Calculated properties

DFT-PBEsol predicts that Si substituting for Sc at the Σ3 (112)[1-10] symmetric tilt grain boundary in L1_2 Al3Sc (areal solute density 1/1.64 nm⁻²) (remark: not checked against measurements) has an E_seg,min (from a substitutional site in bulk Al3Sc, negative if bound) of -2.01 eV.